{"compound": "orthorhombic Zn4As2Se", "space_group": "Cmcm, no. 63", "system": "Ge_{As} defect (6-fold site), 1 in every 8 substituted", "method": "LDA", "remark": "doubtful: it includes the strain energy of another functional's geometry", "ΔE_sub [eV]": 1.2}
{"compound": "InGaWO6", "space_group": "P-421m", "system": "neutral W vacancy, 36-atom cell", "method": "r²SCAN", "net spin magnetic moment per cell [μ_B]": 6, "largest local spin magnetic moment μ_spin [μ_B]": 0.889}